compound  space group  functional  enthalpy of formation [eV/atom]
calcium indium oxide (Ca3In2O6)  Pbam  DFT-r2SCAN  -2.56